DFT results

Formula  Symmetry  System  Functional  Result
theta-alumina  -  (100) surface, 11.5 Å film  PBEsol  average nearest-neighbor distance 1.792 Å; slab thickness between the outermost nuclei 9.628 Å; minimum interatomic distance 1.756 Å
1T-titanium diselenide  P-3m1  2D sheet, 3 layers  PBE+D3(BJ)  energy of cleavage 0.60 J/m^2